Simulation summary

When the hcp Ni (0001) surface (4.0 Å slab) is calculated with GGA-PBE, the workfunction is 5.08 eV. Measurements on Ni (Fm-3m) find a work function of 5.01 eV (outgassed surface, photoelectric threshold).

When a two-dimensional (2D) nanosheet of Sn₂GeTe₆ is calculated with PBE+D3(BJ), the workfunction is 5.08 eV.

We ran GGA-PBE on the TaMoC₂ (112̄0) surface in P6̄m2 (8.9 Å slab) and found that its workfunction is 4.08 eV.

When the 4H hexagonal Ag (0001) surface (7.3 Å slab) is calculated with GGA-PBEsol (remark: doubtful: the k-mesh, or the interpolation on it, may be too coarse), the workfunction is 4.48 eV. Experiment gives Ag (phase not stated) a work function of 4.3 eV (vacuum work function).

We ran GGA-PBEsol on the SiC (1 0 0) surface in Pmma (7.5 Å slab) and found that its workfunction is 4.73 eV. Experiment gives SiC (phase not stated) a work function of 4.4 eV.

We ran r²SCAN on the (010) surface of HfZrN2 in C2/m (7.9 Å film) and found that its workfunction is 4.02 eV.

We ran WC on the G-phase MnAl₁₂ (0 0 1) surface (3.7 Å slab) and found that its workfunction is 4.06 eV.

We ran revPBE on the SrSi₂ (0 0 1) surface in P4₃32 (9.7 Å slab) and found that its workfunction is 3.12 eV.

When the (11-20) surface of ScHfSi in P63/mmc (9.3 Å film) is calculated with GGA-PBEsol, the workfunction is 3.27 eV.

When the (010) surface of LiZrNbCu in Pmm2 (19.5 Å film) is calculated with DFT-LDA, the workfunction is 3.69 eV.

We ran AM05 on the YScN₂ (1 1 0) surface in P4/mmm (11.7 Å slab) and found that its workfunction is 2.86 eV.

When the Li₂AgCd (1 0 0) surface in F4̄3m (6.9 Å slab) is calculated with rev-vdW-DF2, the workfunction is 3.83 eV.

When a sheet of NbWS4 in Cm (1 layer) is calculated with PBE+D3(BJ), the workfunction is 5.84 eV.

When a thin film exposing the (111) face of LaH₂ (around 10 angstroms thick, outermost hydrogen swapped out for iodine) is calculated with GGA-PBEsol, the workfunction is 4.18 eV.

When the (0001) surface of beta-MoSi2 in P6222 (6.6 Å film) is calculated with vdW-DF-C09, the workfunction is 4.20 eV. Measurements on MoSi2 (I4/mmm) find a work function of 4.73 eV.

We ran DFT-LDA on a two-dimensional (2D) nanosheet of 3R-NbS₂ in R3m (1 ML) and found that its workfunction is 6.28 eV.